Calculated properties

Calculations on the (001) monoclinic CaBa₃Sb₂O₉ surface (space group C2/c) (top layer half a plane of Ca, then O, from the bulk band edges) with r2SCAN meta-GGA yield an electron affinity (EA) of 0.04 eV.
Calculations on the (110) monoclinic C₁₀H₈CoN₂S₂ surface (space group C2/c) (top layer H, then H, C, C, H, CoN, N, CH, C, S and C₂S, from the bulk band edges) with r²SCAN+rVV10 yield an electron affinity (EA) of 3.22 eV.
With r²SCAN+U+rVV10, we obtain for the (011̄) triclinic MnSeO₄·5H₂O surface (space group P1̄) (top layer H (out of OH₂), then H, O, OH (out of O₂H), H, O (out of O₂H), O, SeH₂, OH (out of OH₂) and H, from the bulk band edges) an electron affinity (EA) of 2.85 eV.
Calculations on the (111) surface of monoclinic gadolinium copper oxide (GdCu₂O₄) (space group C2/c) (top layer Cu, then O, from the bulk band edges) with r2SCAN meta-GGA yield an electron affinity (EA) of 4.33 eV.
With r2SCAN meta-GGA, we obtain for the (100) zinc-blende ZnSe surface (space group F4̄3m) (top layer half a plane of Zn, then Se, from the bulk band edges) an electron affinity (EA) of 3.75 eV. Measurements on ZnSe (F-43m) find an electron affinity of 4.09 eV (300 K).
With r2SCAN meta-GGA, we obtain for the (101) tetragonal ordered Mg₀.₅Cd₀.₅SiP₂ surface (space group I4̄) (top layer half a plane of Cd, then P, from the bulk band edges) an electron affinity (EA) of 4.13 eV.
Calculations on the (101̄1) rhombohedral RbSbF₆ surface (space group R3̄) (top layer half a plane of Rb, then F, from the bulk band edges) with r2SCAN meta-GGA yield an electron affinity (EA) of 2.17 eV.
Calculations on the (201) surface of Sr3CoNb2O9 (space group C2/m) (ending in CoNb2O6 over Sr3O3, from the bulk band edges) with r²SCAN+U yield an electron affinity (EA) of 3.02 eV.
With r²SCAN+rVV10, we obtain for the (101̄) monoclinic ordered Ca₃Sb₁.₅P₀.₅ surface (space group P2₁/c) (top layer Ca, then Ca and Ca, from the bulk band edges) an electron affinity (EA) of 2.39 eV.
Calculations on the (0001) surface of InGeTe3 (space group P-31m) (ending in 3 Te over Ge, from the bulk band edges) with r²SCAN+rVV10 yield an electron affinity (EA) of 4.71 eV.
Calculations on the (111) α-NaNH₂ surface (space group Fddd) (top layer H, then H and N, from the bulk band edges) with r2SCAN meta-GGA yield an electron affinity (EA) of 2.00 eV.
Calculations on the (021) β-Rb₂C₂O₄ surface (top layer O, then Rb, from the bulk band edges) with HSE06 hybrid DFT yield an electron affinity (EA) of 1.57 eV.
With r2SCAN meta-GGA, we obtain for the (010) monoclinic MgTeO₄ surface (space group P2/c) (top layer 2 O, then Mg, from the bulk band edges) an electron affinity (EA) of 5.13 eV.
Calculations on the (101̄0) surface of trigonal silver magnesium aluminum fluoride (AgMgAlF₆) (space group P3̄1c) (top layer Mg (out of MgAl), then 2 F, 2 F, Al (out of MgAl) and 2 F, from the bulk band edges) with r2SCAN meta-GGA yield an electron affinity (EA) of 1.52 eV.
With HSE06 hybrid DFT, we obtain for the (001) triclinic Bi₂B₈O₁₅ surface (space group P1̄) (top layer O, then BiB₂O₃, from the bulk band edges) an electron affinity (EA) of 0.08 eV.
With r2SCAN meta-GGA, we obtain for the (111) surface of monoclinic magnesium hafnium zirconium nitride (Mg₃Hf₂ZrN₆) (space group C2/m) (top layer MgHfN₂, then MgZrN₂, from the bulk band edges) an electron affinity (EA) of 2.95 eV.
With HSE06 hybrid DFT, we obtain for the (001) surface of triclinic sodium iron oxide (Na₄FeO₄) (space group P1̄) (top layer Na, then O, from the bulk band edges) an electron affinity (EA) of 2.28 eV.
With HSE06 hybrid DFT, we obtain for the (110) orthorhombic ordered Mg₀.₅Zn₀.₅S surface (space group Pna2₁) (top layer MgS, then ZnS, from the bulk band edges) an electron affinity (EA) of 2.85 eV.
Calculations on the (100) triclinic CuB₂S₄O₁₆ surface (space group P1̄) (top layer O, then O, from the bulk band edges) with r2SCAN meta-GGA yield an electron affinity (EA) of 7.19 eV.
Calculations on the (101) tetragonal ordered Sr₀.₅Ca₀.₅MoO₄ surface (space group I4̄m2) (top layer Sr, then 2 O, from the bulk band edges) with HSE06 hybrid DFT yield an electron affinity (EA) of 1.52 eV.
With r²SCAN+rVV10, we obtain for the (011) surface of orthorhombic rubidium sulfide (Rb₂S₅) (space group P2₁2₁2₁) (top layer Rb (out of Rb₂S₂), then half a plane of S, RbS₂ (out of Rb₂S₂) and S, from the bulk band edges) an electron affinity (EA) of 1.69 eV.
With HSE06 hybrid DFT, we obtain for the (001) surface of monoclinic sodium yttrium oxide (NaYO₂) (space group C2/c) (top layer O, then NaY, from the bulk band edges) an electron affinity (EA) of -0.42 eV.
With r²SCAN+rVV10, we obtain for the (100) monoclinic CsOH·3H₂O surface (space group P2₁/c) (top layer 2 H, then OH, from the bulk band edges) an electron affinity (EA) of 0.49 eV.
With r²SCAN+rVV10, we obtain for the (010) surface of Rb2ZnI4 (space group P21/m) (ending in I over Rb2ZnI2, from the bulk band edges) an electron affinity (EA) of 2.65 eV.